cadmium tin magnesium oxide CdSn₂MgO₄ (No. 25), pressurized to 6 GPa by r2SCAN+D3(BJ) → density of states within about 0.2 eV of the Fermi level 0.100 states/eV per atom
ClCoNiP (No. 156) by GGA-PBE (remark: doubtful) → density of states within about 0.2 eV of the Fermi level 0.345 states/eV per atom, spin polarisation near the Fermi level -15.14 %
CNZr₂ (No. 166), biaxial ε∥ = -0.75%, (0001) plane by GGA-PBE → density of states within about 0.2 eV of the Fermi level 0.253 states/eV per atom, mean Fermi velocity 8.153 10⁵ m/s
WMoO5 (I4mm), at 5 GPa by r²SCAN → density of states within about 0.2 eV of the Fermi level 0.366 states/eV per atom
Al2WMo (C2/m) by GGA-PBE → density of states within about 0.2 eV of the Fermi level 0.525 states/eV per atom, mean Fermi velocity 6.346 10⁵ m/s
Ti3AlN4 (Pm-3m) by GGA-PBE → density of states within about 0.2 eV of the Fermi level 0.386 states/eV per atom
bct Sn (I4/mmm) by LDA → density of states within about 0.2 eV of the Fermi level 0.506 states/eV per atom, mean Fermi velocity 15.63 10⁵ m/s
titanium silicide TiSi (No. 65), pressurized to 2.5 GPa by r²SCAN → density of states within about 0.2 eV of the Fermi level 0.501 states/eV per atom
NbS₂Se₂W, sheet by r2SCAN+rVV10 → density of states within about 0.2 eV of the Fermi level 0.565 states/eV per atom
CN₃Nb₂Ta₂ (No. 123), pressurized to 8 GPa by GGA-PBEsol → density of states within about 0.2 eV of the Fermi level 0.449 states/eV per atom
Au-Cu-Sn compound Au₂CuSn (No. 12), pressurized to 0.5 GPa by PW91 → density of states within about 0.2 eV of the Fermi level 0.261 states/eV per atom, mean Fermi velocity 9.332 10⁵ m/s
manganese oxide MnO₂ (No. 141) by LDA (remark: not the ground state; doubtful) → density of states within about 0.2 eV of the Fermi level 0.335 states/eV per atom, spin polarisation near the Fermi level 36.24 %
vanadium selenide VSe (No. 194) by r²SCAN (remark: not the ground state) → density of states within about 0.2 eV of the Fermi level 0.298 states/eV per atom, mean Fermi velocity 4.073 10⁵ m/s, spin polarisation near the Fermi level -10.42 %, largest spin moment on one atom 2.377 μB
titanium aluminum carbide TiAlC₂ (No. 123) by GGA-PBEsol → density of states within about 0.2 eV of the Fermi level 0.518 states/eV per atom, mean Fermi velocity 4.281 10⁵ m/s
Ru-Al compound RuAl₂ (No. 123) by LDA → density of states within about 0.2 eV of the Fermi level 0.348 states/eV per atom, mean Fermi velocity 8.558 10⁵ m/s
Sr-Pb compound SrPb (No. 63) by GGA-PBEsol → density of states within about 0.2 eV of the Fermi level 0.446 states/eV per atom, mean Fermi velocity 4.469 10⁵ m/s
Li-Ti-Ag compound LiTiAg₂ (No. 225) by GGA-PBEsol → density of states within about 0.2 eV of the Fermi level 0.994 states/eV per atom, mean Fermi velocity 2.958 10⁵ m/s
tin phosphide SnP₃ (No. 166), pressurized to 2 GPa by GGA-PBE → density of states within about 0.2 eV of the Fermi level 0.234 states/eV per atom
Cu3AsSe4 (I-42m) by r²SCAN → density of states within about 0.2 eV of the Fermi level 0.283 states/eV per atom
ReSSe (No. 187) by LDA → density of states within about 0.2 eV of the Fermi level 0.816 states/eV per atom
vanadium oxide V₂O₅ (No. 139), with the lattice vectors of Ta₂O₅ by GGA-PBE → density of states within about 0.2 eV of the Fermi level 0.396 states/eV per atom
rock-salt AsLa, biaxial ε∥ = -2%, (001) plane by r²SCAN (remark: doubtful) → density of states within about 0.2 eV of the Fermi level 0.044 states/eV per atom
NaCuB2Te4 (I422) by GGA-PBEsol (remark: doubtful) → density of states within about 0.2 eV of the Fermi level 0.126 states/eV per atom
FeS₂Se₂Ti₂ (No. 12), pressurized to 5 GPa by GGA-PBE → density of states within about 0.2 eV of the Fermi level 0.573 states/eV per atom